Calculated properties

Sr2Mg3O5 (space group Immm) by HISS => computed energy band gap 4.22 eV
Ba2In3Si (space group Amm2) by PBEsol => computed energy band gap 0.00 eV